Crystal	Space group	Case	measured	Functional	Remark	Formation enthalpy [eV per atom]
MgCd3Ir4Rh4Al4	P-43m	-	-	DFT-PBEsol	-	-0.46
In$_{3}$Se	R$\bar{3}$m	-	-	rev-vdW-DF2	doubtful: it includes the strain energy of another functional's geometry	-0.20
CsSrBi	P4/nmm	-	-	DFT-r2SCAN	-	-0.91
HfNb$_{2}$Si$_{2}$	P4/mbm	-	-	DFT-HSE06	doubtful: it includes the strain energy of another functional's geometry	-0.86
TiPtCo$_{2}$	P2$_{1}$/m	-	-	DFT-r2SCAN	-	-0.45
LaVN$_{2}$	P3$_{1}$21	-	-	DFT-PBEsol	-	-1.33
FePd$_{4}$Ni$_{7}$	P2/m	-	-	PET-OMat-S (machine-learned potential)	-	0.00
Sc4Ni3PtPd4Zn2Cd2	Fmm2	-	-	DFT-PBEsol	-	-0.61
ordered In$_{0.4}$Ga$_{0.6}$As$_{0.6}$Sb$_{0.4}$	Imm2	-	-	r2SCAN+SOC	doubtful: it includes the strain energy of another functional's geometry	-0.31
Y$_{2}$Rh$_{2}$Zn	Immm	-	-	MACE-MPA-0 (machine-learned potential)	-	-0.79
Li$_{3}$YAs$_{2}$	P$\bar{3}$m1	-	-	DFT-HSE06	-	-1.16
Fe$_{9}$Se$_{7}$S	F$\bar{4}$3m	-	-	SevenNet-l3i5 (machine-learned potential)	-	-0.18
scheelite lutetium niobate	I4$_{1}$/a	-	-	MS1	doubtful: it includes the strain energy of another functional's geometry	-3.28
ordered Al$_{0.125}$In$_{0.875}$	P$\bar{6}$m2	-	-	PET-MAD-S 1.6 (machine-learned potential)	-	0.09
TiWCr$_{2}$N$_{2}$	P4mm	-	-	r2SCAN+rVV10	-	-0.74
Hf4SSeTe6	Pm	-	-	GAM	doubtful: it includes the strain energy of another functional's geometry	-0.37
ZnGePAs	I2$_{1}$2$_{1}$2$_{1}$	-	-	PET-OMAD-S (machine-learned potential)	-	-0.16
Pt4Cu3	I4/mmm	-	-	DFT-r2SCAN	-	-0.10
NbVB	I4/mmm	-	-	DFT-r2SCAN	-	-0.62
HfVSe$_{4}$	P2$_{1}$/m	-	-	rVV10	-	-0.92
Magnéli phase Ti$_{6}$O$_{11}$	-	-	formation enthalpy -5248.1 kJ/mol (298 K)	DFT-r2SCAN	-	-3.29
Ag$_{5}$AuSn$_{2}$	Amm2	-	-	DFT-HSE06	-	0.01
VSe$_{2}$H	R3m	two-dimensional crystal, 1-layer slab	-	DFT-r2SCAN	doubtful: it includes the strain energy of another functional's geometry	-0.58
ScSiTe3	P-31m	sheet, 1 layer	-	DFT (LDA)	doubtful: it includes the strain energy of another functional's geometry	-0.61
Y3GeC	Cmcm	-	-	r2SCAN+SOC	-	-0.72
ordered Cd$_{0.8}$Hg$_{0.2}$S$_{0.6}$Te$_{0.4}$	Cm	-	-	DFT-HSE06	-	-0.61
Pt3TeS4Se	R3	-	-	rMS-RPBEl	doubtful: it includes the strain energy of another functional's geometry	-0.24
Pt$_{2}$NiCu$_{2}$Al$_{7}$	Cm	-	-	DFT-HSE06	-	-0.50
V$_{4}$WRu	Cmmm	-	-	optB88-vdW	doubtful: it includes the strain energy of another functional's geometry	-0.22
Mg$_{2}$MnI$_{6}$	P$\bar{3}$1m	-	-	DFT-HSE06	doubtful: it includes the strain energy of another functional's geometry	-1.18
ordered Cs$_{0.5}$Rb$_{0.5}$SbS$_{2}$	C2	-	-	DFT-HSE06	-	-0.80
Hf2TiSiGe	Cm	-	-	DFT-r2SCAN	-	-0.67